HfNbO4(21-1) slab (P2_1/c) by PET-MAD, on structures that it relaxed and DFT didn't (remark: on (21−1), with the saddle 0.79 eV below the gas) -> MLIP activation barrier E_a for NH3 dissociation from the gas phase at MLIP-optimized geometries 0.00 eV
L12 LaSn3(110) slab (Pm-3m) by PET-MAD, on structures that it relaxed and DFT didn't (remark: on (110), N next to La, H to La and Sn) -> MLIP activation barrier E_a for NH3 dissociation from the gas phase at MLIP-optimized geometries 0.49 eV, dissociation barrier of adsorbed NH3 (MLIP, on MLIP-relaxed structures) 1.27 eV, transition-state energy E_TS for dissociative adsorption of NH3 (ML force field for both relaxation and energies) 0.49 eV, dissociative adsorption energy of NH3 with fragments on neighboring sites, relaxed and evaluated with a machine-learned potential -0.25 eV
CoSc5S4(001) slab (I4/m) by PET-MAD, on structures that it relaxed and DFT didn't (remark: on (001), with the saddle 0.45 eV below the gas) -> MLIP activation barrier E_a for NH3 dissociation from the gas phase at MLIP-optimized geometries 0.00 eV
Sc2AsS(10-10) slab (P6_3/mmc) by PET-MAD, on structures that it relaxed and DFT didn't (remark: on (10−10), with the saddle 0.31 eV below the gas) -> MLIP activation barrier E_a for NH3 dissociation from the gas phase at MLIP-optimized geometries 0.00 eV